Computed values

When an O atom (neighbours In at 2.13 Å (which has 5 O), In at 2.17 Å (3 O), In at 2.24 Å (5 O), In at 2.62 Å (6 O); 2.59 Å from the defect) at an O vacancy holding one H (charge 0; as H on metal; the missing O was bonded to 2 In and 1 Zn; nearest metals Zn at 1.9 Å, In at 2.2 Å, In at 2.2 Å, In at 3.2 Å and Zn at 3.2 Å) in reduced-density amorphous InGaZnO4 (ρ = 5.53 g cm⁻³) is calculated with HSE06 on r2SCAN geometries (remark: a learned potential made the glass; it may ionize in a larger cell; this form is never the stable one in HSE06), the net s spin on the atom (in its PAW sphere) is 0.006 electrons and the net p spin on the atom (in its PAW sphere) is 0.053 electrons.